r²SCAN run on Sc5S7 (C2/m) finished: density of states within about 0.4 eV of the Fermi level = 0.241 states/eV per atom
PBEsol run on tetragonal Ti5Mn4Co (P4/mmm), (110) facet, 8.3 Å thick film finished: density of states within about 0.2 eV of the Fermi level = 1.077 states/eV per atom, largest spin moment on one atom = 1.900 μB